Simulation summary

| Formula | Symmetry | System | Method | Remark | Result | experimental value |
|---|---|---|---|---|---|---|
| Li2CsI3 | P-4m2 | at 4 GPa | AM05 | - | theoretical smallest direct gap 4.045 eV | - |
| tetragonal RhZn2Ga intermetallic | P4/mmm | - | PET-MAD-S 1.6 (machine-learned potential) | - | elastic constant C44 61.89 GPa; Poisson's ratio (Hill average) 0.352; longitudinal speed of sound in a polycrystal 4.492 km/s; transverse speed of sound in a polycrystal 2.149 km/s; elastic Debye temperature 300.6 K | - |
| NbGa | Cmcm | - | DFT-LDA | - | lowest optical phonon at the zone centre (negative if imaginary) 97.57 cm⁻¹ | - |
| rhombohedral Sn2Hg3Se2Te3 | R3m | - | DFT (PBEsol) | - | theoretical band gap 0.00 eV | - |
| TaTi2W3 | P4/mmm | - | HSE06 hybrid DFT | - | density of states within about 0.2 eV of the Fermi level 1.067 states/eV per atom | - |
| tetragonal Sr4Sb2O | I4mm | +2% uniaxial strain parallel to [001] | DFT (PBEsol) | doubtful | mean electronic relative permittivity 8.659; long-wavelength refractive index (mean over directions) 2.943 | - |
| zircon-type ScVO4 | I41/amd | - | r2SCAN meta-GGA | - | density 3.748 g/cm³; mean distance to the nearest neighbour 1.778 Å; lattice constant a 6.798 Å; lattice constant c 6.132 Å; mean distance from Sc to its 8 nearest neighbours 2.251 Å | density 3600 kg/m³, a = 6.775, c = 6.136 Å (zircon) |
| Hf2SnPtSe8 | P3m1 | on the lattice of Hf2SnPtS8 | optB86b-vdW | - | density of states within about 0.4 eV of the Fermi level 0.169 states/eV per atom | - |
| monoclinic LaY3Pd4O10 (lanthanum yttrium palladium oxide) | Pm | - | DFT (PBEsol) | - | bulk modulus 154 GPa | - |
| Ca3SiO5 | P-43m | - | rigid-ion Morse (force field) | - | lowest optical phonon at the zone centre (negative if imaginary) 128.9 cm⁻¹ | - |
| AgPdO2 | Pmmm | - | DFT (PBEsol) | - | density of states within about 0.2 eV of the Fermi level 0.425 states/eV per atom; mean Fermi velocity 3.322 10⁵ m/s; shear modulus (Hill average) 21.66 GPa; Young's modulus (Hill average) 61.79 GPa; Poisson's ratio (Hill average) 0.426; longitudinal speed of sound in a polycrystal 4.696 km/s | - |
| tetragonal La2O2Te (lanthanum oxytelluride) | I4/mmm | uniaxial ε_[110] = +2.25%, ε_⊥ = 0 | LAK | - | theoretical smallest direct gap 2.647 eV | - |